Compound	Theory	Computed least direct gap [eV]
thenardite-type Ag₂SO₄	r2SCAN+rVV10	1.90